| Compound | Symmetry | Functional | Result |
|---|---|---|---|
| LaAcNi<sub>2</sub>O<sub>5</sub> | P4/mmm | r²SCAN linear response | magnon band width W<sub>mag</sub> (linear-response method) 209 meV; linear-response Curie–Weiss temperature Θ<sub>CW</sub> -712 K; magnon velocity v<sub>m</sub> calculated by the linear-response method 69.7 km s⁻¹ |
| Ni6MoO8 | Fm-3m | r²SCAN+U | total magnetic moment per atom 0.13 Bohr magnetons per atom |
| Cs<sub>2</sub>Ba<sub>2</sub>V<sub>3</sub>F<sub>12</sub> | P-3m1 | r²SCAN+U | formation energy per atom -3.35 eV per atom |
| hexagonal GeSb<sub>2</sub>Te<sub>4</sub> | - | HSE06 | computed band gap E<sub>g</sub> 0.40 eV |